Within rev-vdW-DF2, the reaction SiI3OH* → SiI2OH* + I* on Si-terminated hexagonal MoSi2(10-11) (remark: this method missed its lab check) is found to have an activation barrier relative to the adsorbed reactant of 0.62 eV and an E$_{TS}$ relative to the gas-phase reactant of -0.20 eV. Within HSE06 on r²SCAN geometries, the (111) lamella of four hexagonal-stacked layers in cubic Al1 N1 [F$\bar{4}$3m, #216] (both interfaces combined, period 55 Å) (remark: not checked against measurements) is found to have a calculated narrowing of the energy gap E$_g$ of 0.414 eV, a VBM shift relative to the perfect crystal of 0.294 eV, a conduction-band-edge shift with respect to the defect-free crystal, ΔE$_{CBM}$ of -0.121 eV and a calculated band gap of the unfaulted crystal of 4.544 eV.